Simulation summary

Task: estimate the DFT (PBEsol) result for YAlO3 (R-3c, rhombohedral).
Answer: relative energy vs. the Pm-3m polymorph -102.5 meV atom⁻¹

Task: estimate the DFT (PBEsol) result for cubic PbZrO3 (relaxed from Pmmm).
Answer: relative energy vs. the Pm-3m polymorph 0.00 meV atom⁻¹

Q: What does hybrid DFT (HSE06) give for tetragonal PbTiO3 (remark: doubtful: it includes the strain energy of another functional's geometry)?
A: The relative energy vs. the Pm-3m polymorph is -45.41 meV atom⁻¹.